Computed values

CCHCHCHCCHCHC* → CHCHCHC* + CCHCHC* on Rh(111) precovered with 6.0 O atoms/nm², 1.01 nm² surface supercell
functional: RPBE//rev-vdW-DF2
remark: not checked against measurements; the layer rearranges into a higher form than its reference, and a lower one may exist
reaction energy (each species adsorbed separately): 0.30 eV

reaction AlH3F* + ZrF3* → ZrHF3* + AlH2F* on Al-terminated D023-ZrAl3(110)
functional: optB88-vdW//rev-vdW-DF2
remark: this method puts whole depositions too far uphill
reaction energy (each species adsorbed separately): -0.84 eV

Ge(110) with a single fluorine atom chemisorbed on each first-layer germanium atom, etch step (*Ge)GeF3 + H2O(g) → *GeH + GeF3(OH)(g) (H2O breaking the last Ge-Ge back bond; once the site has reacted with 2 F2), 1.36 nm² supercell
functional: r²SCAN+rVV10
remark: not checked against measurements; may include the relief of strain in an etched pit; other bonds change too
reaction energy (from the separated reactants to the separated products): 0.11 eV
reaction energy (from the separated reactants to the adsorbed products, before desorption): -0.62 eV
desorption energy of the gaseous product: 0.73 eV

Ir(acac)2* → Ir(CH3C(O)CHC(CH2)O)(acac)* + H* on Ir(100), acac: acetylacetonate
functional: rev-vdW-DF2
remark: this method puts whole depositions too far uphill
reaction energy (each species adsorbed separately): -0.65 eV

the reaction Al(CH2CHCH2)Cl* → Al(CH2CHCH2)* + Cl* on Al-terminated Ni2Al3(10-11)
functional: r²SCAN+rVV10//rev-vdW-DF2
remark: this method puts whole depositions too far uphill
reaction energy (each species adsorbed separately): 0.06 eV

α-cristobalite SiO2(101) with 4.9 single silanols per nm², reaction O-InEt2* + NH3 → O-InEt(NH2)* + C2H6 (co-reactant's ligand exchange; following O-H* + InEt3 → O-InEt2* + C2H6; the grafted In is bonded to one O and one OH of the surface), 1.63 nm² cell
functional: rev-vdW-DF2//r²SCAN+rVV10
remark: not checked against measurements
reaction energy (from the separated reactants to the separated products): -0.59 eV
reaction energy (from the separated reactants to the separated products, at the best site found): -0.66 eV
reaction energy (from the separated reactants to the adsorbed products, before desorption): -0.82 eV
desorption energy of the gaseous product: 0.23 eV

dissociation step *CHCHCC → *C2H2 + *C2 on the (110) facet of CoSi2 terminated by both Co and Si
functional: r²SCAN+rVV10//rev-vdW-DF2
remark: not checked against measurements
reaction energy (each species adsorbed separately): -0.05 eV

amorphous Si3N4 surface terminated with 4.3 NH2 and 4.3 NH per nm², etch step (*N)2(*NH)Si(OH) + H2O(g) → (*N)2Si(OH)2···*NH2 (H2O adding across the Si-N back bond (to *NH)), Si centre, starting bond lengths Si–O 1.64 Å, Si–N 1.71, 1.79 and 1.86 Å, surface area per cell 1.16 nm²
functional: RPBE//r²SCAN+rVV10
remark: not checked against measurements; its edge-sharing tetrahedra may be unusually reactive; one patch of a glass that a learned potential made; one site of one small amorphous model; other bonds change too; the surface is metastable, as it has a lower form
reaction energy (from the separated reactants to the product): -0.62 eV

elementary step Si3H8* → SiH3SiH2* + SiH3* on the Si-terminated tetragonal MoSi2(112) slab bearing 8.1 Cl per nm², 1.24 nm² surface supercell
functional: rev-vdW-DF2
remark: not checked against measurements; the surface itself rearranges; the layer rearranges into a higher form than its reference, and a lower one may exist; the layer has a lower arrangement that the search missed; may include a further rebuilding of the surface
reaction energy (each species adsorbed separately): 0.81 eV

the reaction PtF6* + B* → PtF5* + BF* on Pt(111)
functional: optB88-vdW//rev-vdW-DF2
remark: this method puts whole depositions too far uphill
reaction energy (each species adsorbed separately): -2.99 eV

Cl atom transfer from adsorbed Al(CH3)3Cl to the Al-terminated NiAl(100) surface, leaving Al(CH3)3*
functional: rev-vdW-DF2
remark: this method puts whole depositions too far uphill; a bond is so stretched that an adsorbate may be little more than its pieces
reaction energy (each species adsorbed separately): -0.22 eV

GeS2 (amorphous), reaction Ge-S + HCl → Ge-Cl + H-S of one molecule with one Ge-S bond, attack on the Ge of an GeS2 unit at one 2.34 Å bond chosen for a low saddle point, leaving S shared by 2 Ge with a bridging angle of 83°
functional: rev-vdW-DF2 on r²SCAN+rVV10 geometries
remark: the same calculation in r2SCAN+rVV10 missed its lab check on reaction energies; a learned potential made the glass
reaction energy (from the free gas and the empty glass, negative if favourable): -0.62 eV